First-principles data

| Formula | System | Method | Remark | C-C distance in the transition state (breaking bond) [Å] | Magnitude of the transition state's imaginary frequency (rigid slab) [cm-1] | Net Bader charge on the adsorbate in the transition state [e] | Zero-point correction to the forward barrier [eV] |
|---|---|---|---|---|---|---|---|
| surface reaction CHCN_ads → CH_ads + CN_ads at the Hf/N-terminated (100) surface of HfN | - | rev-vdW-DF2 | the barrier may be too low, as DFT didn't follow the whole path | 2.16 | 270 | -1.79 | -0.10 |
| reaction CH3CCCCH2* → CH3CC* + CH2C* on the Al/Rh termination of RhAl(110) precovered by AlCl at 4.9 per nm² | 1.01 nm² cell | rev-vdW-DF2 | - | 1.97 | 337 | -1.13 | -0.06 |